Formula  Space group  Case  Functional  E_rel (reference: Immm ordering, 48% unlike pairs) [meV/atom]
Cd7S2Se5  Immm  Immm order with 43% unlike pairs  RPBE  0.905